Computed values

| formula | space group | system | method | defect formation enthalpy ΔH$_f$ [eV] |
|---|---|---|---|---|
| Pt$_9$Sc$_2$Y | P4/mmm, #123 | neutral Pt vacancy (site 4 of 4), relative to the pure elements, supercell of 24 atoms | r²SCAN | 1.61 |